Computed values

Within r²SCAN, Ti8Ta2Rh (P-1) is found to have an electronic DOS in a window of about ±0.4 eV centered on the Fermi energy of 1.213 states/eV per atom.
Within r²SCAN, Re at the W position (ReW) in UWC2 (Pnma) (25% Re) is found to have an electronic DOS in a window of about ±0.4 eV centered on the Fermi energy of 1.005 states/eV per atom.
Within r²SCAN, Cu at the Co position (CuCo) in TaRhCo4 (F-43m) (1 in 16) is found to have an electronic DOS in a window of about ±0.4 eV centered on the Fermi energy of 0.952 states/eV per atom, a spin polarisation in the vicinity of the Fermi level of -55.06 %, a net magnetic moment of the simulation cell (spin only) of 26.16 μB and a maximum local spin moment of 1.871 μB.
Zr5Ge3O (P63/mcm) was studied in HSEsol, where its electronic DOS in a window of about ±0.4 eV centered on the Fermi energy equals 0.346 states/eV per atom.
LaYRu2Zn (Imm2) was studied in PBEsol, where its electronic DOS in a window of about ±0.4 eV centered on the Fermi energy equals 0.795 states/eV per atom.
Within LDA, ScRh4Ga3 (R-3m) is found to have an electronic DOS in a window of about ±0.4 eV centered on the Fermi energy of 0.345 states/eV per atom.
Within PBEsol, Fe at the Mg position (FeMg) (4-fold site) in majindeite (Mg2Mo3O8) (1 in 4) (remark: doubtful: this method may have relaxed the cell to another structure than the given one) is found to have an electronic DOS in a window of about ±0.4 eV centered on the Fermi energy of 0.230 states/eV per atom, a spin polarisation in the vicinity of the Fermi level of -45.00 % and a maximum local spin moment of 3.339 μB.
A neutral missing In atom (VIn) in Sc3In (Pm-3m) (32-atom cell) was studied in rev-vdW-DF2, where its electronic DOS in a window of about ±0.4 eV centered on the Fermi energy equals 1.568 states/eV per atom.
Within BEEF-vdW, ZnPbTi4N2 (P-6m2) is found to have an electronic DOS in a window of about ±0.4 eV centered on the Fermi energy of 0.605 states/eV per atom.
Pd2Te3 (R-3m) was studied in rVV10, where its electronic DOS in a window of about ±0.4 eV centered on the Fermi energy equals 0.563 states/eV per atom.
Within optB86b-vdW, Au substituting for Rh in TiTaNbRh (P4mm) (25% Au) is found to have an electronic DOS in a window of about ±0.4 eV centered on the Fermi energy of 0.863 states/eV per atom.
Within r²SCAN, Cd at the Zn position (CdZn) in Ir3ZnGa2 (P4/mmm) (1 in 4) is found to have an electronic DOS in a window of about ±0.4 eV centered on the Fermi energy of 0.193 states/eV per atom.
SrTaNiAs2 (F222) was studied in SCAN+rVV10, where its electronic DOS in a window of about ±0.4 eV centered on the Fermi energy equals 0.639 states/eV per atom.
A neutral Au-on-Ni antisite defect (AuNi) (5-fold site) in Ca2AuNi3Ge4 (P-4m2) (30-atom cell) was studied in r²SCAN+rVV10, where its electronic DOS in a window of about ±0.4 eV centered on the Fermi energy equals 0.460 states/eV per atom.
A neutral Mo-on-Ti antisite defect (MoTi) (12-fold site) in Ti3WMo2B4 (Amm2) (30-atom cell) was studied in r²SCAN, where its electronic DOS in a window of about ±0.4 eV centered on the Fermi energy equals 0.323 states/eV per atom.
Within HSE06, a neutral N interstitial in Sc3Ag4Ge2 (P31m) (27-atom cell) is found to have an electronic DOS in a window of about ±0.4 eV centered on the Fermi energy of 0.344 states/eV per atom.